Calculations on orthorhombic Sc2Pd6Pt [#69] with r²SCAN yield an electric field gradient Vzz at Pt of -22.6 ×10²¹ V/m² and an EFG asymmetry (Pt) of 0.22.

Calculations on monoclinic PtSnSb [#14] with r²SCAN yield an electric field gradient Vzz at Pt of 16.9 ×10²¹ V/m² and an EFG asymmetry (Pt) of 0.56.

Calculations on tetragonal PtGe4 [#125] with r²SCAN yield an electric field gradient Vzz at Pt of 8.70 ×10²¹ V/m² and an EFG asymmetry (Pt) of 0.00.

Calculations on cubic Ba3Ir4Zn4 [#217] with r²SCAN yield an electric field gradient Vzz at Ir of -26.9 ×10²¹ V/m² and an EFG asymmetry (Ir) of 0.00.

Calculations on tetragonal TbIrSi3 [#107] with r²SCAN yield an electric field gradient Vzz at Ir of -9.76 ×10²¹ V/m², an EFG asymmetry (Ir) of 0.00, a magnitude of the Ir quadrupole coupling constant of 193 MHz and a highest zero-field quadrupole resonance frequency of the Ir nuclei of 96.3 MHz.

With r²SCAN+rVV10, we obtain for AuSn4Se2S [P2/m] an electric field gradient Vzz at Au of -13.1 ×10²¹ V/m², an EFG asymmetry (Au) of 0.69, a magnitude of the Au quadrupole coupling constant of 173 MHz and a highest zero-field quadrupole resonance frequency of the Au nuclei of 93.2 MHz.

Calculations on trigonal Ag7Au3Sb [#156] with r²SCAN yield an electric field gradient Vzz at Au of 12.2 ×10²¹ V/m², an EFG asymmetry (Au) of 0.74, a magnitude of the Au quadrupole coupling constant of 161 MHz and a highest zero-field quadrupole resonance frequency of the Au nuclei of 87.6 MHz.

Calculations on orthorhombic TaNb2Ir [#40] with r²SCAN yield an electric field gradient Vzz at Ir of 2.07 ×10²¹ V/m² and an EFG asymmetry (Ir) of 0.61.

Calculations on Cr2NiIr [P4/mmm] with r²SCAN yield an electric field gradient Vzz at Ir of -0.05 ×10²¹ V/m², an EFG asymmetry (Ir) of 0.00, a magnitude of the Ir quadrupole coupling constant of 1.07 MHz and a highest zero-field quadrupole resonance frequency of the Ir nuclei of 0.535 MHz.

Calculations on orthorhombic Mn5Pd6Au [#71] with r²SCAN yield an electric field gradient Vzz at Au of -8.28 ×10²¹ V/m², an EFG asymmetry (Au) of 0.16, a magnitude of the Au quadrupole coupling constant of 110 MHz and a highest zero-field quadrupole resonance frequency of the Au nuclei of 55.0 MHz.

Calculations on tetragonal Ni2IrGa [#123] with r²SCAN yield an electric field gradient Vzz at Ir of -18.5 ×10²¹ V/m² and an EFG asymmetry (Ir) of 0.00.

Calculations on tetragonal MgIrPd2B [#123] with r²SCAN yield an electric field gradient Vzz at Ir of -22.7 ×10²¹ V/m² and an EFG asymmetry (Ir) of 0.00.

Calculations on orthorhombic AgBiPtTe3 [#62] with r²SCAN+rVV10 yield an electric field gradient Vzz at Pt of 17.2 ×10²¹ V/m² and an EFG asymmetry (Pt) of 0.40.

Calculations on hexagonal Ru5Ir [#189] with r²SCAN yield an electric field gradient Vzz at Ir of -1.80 ×10²¹ V/m², an EFG asymmetry (Ir) of 0.00, a magnitude of the Ir quadrupole coupling constant of 35.6 MHz and a highest zero-field quadrupole resonance frequency of the Ir nuclei of 17.8 MHz.

Calculations on tetragonal La3AuGa2 [#123] with r²SCAN yield an electric field gradient Vzz at Au of -2.27 ×10²¹ V/m², an EFG asymmetry (Au) of 0.00, a magnitude of the Au quadrupole coupling constant of 30.0 MHz and a highest zero-field quadrupole resonance frequency of the Au nuclei of 15.0 MHz.

With r²SCAN+rVV10, we obtain for monoclinic K2Hg2HfI6 [#12] an electric field gradient Vzz at Hg of 3.87 ×10²¹ V/m² and an EFG asymmetry (Hg) of 0.68.

With r²SCAN, we obtain for orthorhombic Zr3RuIr2 [#65] an electric field gradient Vzz at Ru of 0.77 ×10²¹ V/m², an EFG asymmetry (Ru) of 0.43, a magnitude of the Ru quadrupole coupling constant of 8.56 MHz, a highest zero-field quadrupole resonance frequency of the Ru nuclei of 2.48 MHz, an electric field gradient Vzz at Ir of 5.79 ×10²¹ V/m² and an EFG asymmetry (Ir) of 0.04.

Calculations on orthorhombic BaIrAl4 [#51] with r²SCAN yield an electric field gradient Vzz at Ir of 11.0 ×10²¹ V/m² and an EFG asymmetry (Ir) of 0.79.

With r²SCAN, we obtain for ScIr2O6 [P-31m] an electric field gradient Vzz at Ir of 7.59 ×10²¹ V/m² and an EFG asymmetry (Ir) of 0.00.

Calculations on SrCuAuSi2 [I-4m2] with r²SCAN yield an electric field gradient Vzz at Au of -3.51 ×10²¹ V/m², an EFG asymmetry (Au) of 0.00, a magnitude of the Au quadrupole coupling constant of 46.4 MHz and a highest zero-field quadrupole resonance frequency of the Au nuclei of 23.2 MHz.

With r²SCAN, we obtain for YPtGa2 [Cmcm] an electric field gradient Vzz at Pt of 12.7 ×10²¹ V/m² and an EFG asymmetry (Pt) of 0.20.

With r²SCAN+rVV10, we obtain for recoil-free γ-ray resonance absorption by tin-119 in rhombohedral ordered SnTe0.5S0.5 [#166] an electric field gradient Vzz at Sn of -0.40 ×10²¹ V/m².

Calculations on TaFeIrPt [Pmmm] with r²SCAN yield an electric field gradient Vzz at Ta of 3.91 ×10²¹ V/m², an EFG asymmetry (Ta) of 0.72 and a magnitude of the Ta quadrupole coupling constant of 300 MHz.

With r²SCAN, we obtain for trigonal Cs3HgCd2F9 [#164] an electric field gradient Vzz at Hg of -0.74 ×10²¹ V/m², an EFG asymmetry (Hg) of 0.00, a magnitude of the Hg quadrupole coupling constant of 6.89 MHz and a highest zero-field quadrupole resonance frequency of the Hg nuclei of 3.44 MHz.